Computed values

Q: What does DFT (r2SCAN) give for Cd5AgIn2 [I4/mmm] (remark: doubtful: the cell and its end members may not have kept one structure)?
A: The ΔH_mix relative to Ag3In (Pm-3m) and Cd3In (Pm-3m) is 10.45 meV per atom.